Li9B3Sb2 [Immm] by GGA-PBEsol → density 2.63 g/cm³, N(EF) 0.09 per eV per atom
Li2CuTaO4 [P2/c] by r²SCAN → density 6.75 g/cm³, E_hull (compound itself excluded from the hull) 139 meV atom⁻¹, E_coh per atom 5.51 eV per atom
SrMgH2F2 [Cmc2_1] by r2SCAN+rVV10 → density 3.27 g/cm³, E_hull (compound itself excluded from the hull) 24 meV atom⁻¹, E_coh per atom 3.97 eV per atom
ordered CaMn2As1.5P0.5 [P-3m1] by r2SCAN+rVV10 → density 4.45 g/cm³, E_hull (compound itself excluded from the hull) 3 meV atom⁻¹, E_coh per atom 4.03 eV per atom